Simulation summary

Q: What does r2SCAN give for ordered In0.6Ga0.4N [Cm]?
A: The lattice constant a is 5.879 Å, the lattice constant b is 3.395 Å and the lattice constant c is 14.11 Å.

Q: What does r2SCAN give for K_{Ba} in Ag3 Au1 Ba2 Sn4 [C222] (1 out of 6)?
A: The lattice constant a is 6.790 Å, the lattice constant b is 6.832 Å, the lattice constant c is 11.48 Å, the mean distance from the doped site to its 16 nearest neighbours is 3.710 Å and the change in volume per atom is -0.256 %.

Task: estimate the r2SCAN result for Zr3C2S [P63/mmc].
Answer: lattice constant a 3.412 Å and lattice constant c 17.54 Å

Task: estimate the r2SCAN+D3(BJ) result for Br_{Te} (site 3 of 3) in ordered MoS0.5Se0.75Te0.75 [P1] (1 out of 6).
Answer: lattice constant a 3.345 Å, lattice constant b 5.780 Å, lattice constant c 13.78 Å, mean distance from the doped site to its 3 nearest neighbours 2.654 Å and change in volume per atom -0.799 %